First-principles data

clean (111) surface of palladium, surface Pd atom (bonded to 9 Pd, and to Si of the adsorbate; 0.1 Å above the adsorbate-free surface's top heavy atom; Pd-Pd 2.73 to 2.80 Å, Pd-adsorbate Si 2.61 Å) beside reacted SiH2Cl2 (split into Cl2Si (on Pd) and 2 × H (on Pd)), surface coverage 0.95 nm⁻² | PBEsol ΔSCF on r2SCAN+rVV10 geometries (remark: its lab check passed, but had no case like this; other products may be lower) | Pd 3d5/2 BE (vs. E_F, one-point calibration to experiment) 335.06 eV | binding energy offset of the palladium 3d5/2 photoemission peak from the substrate's own peak -0.02 eV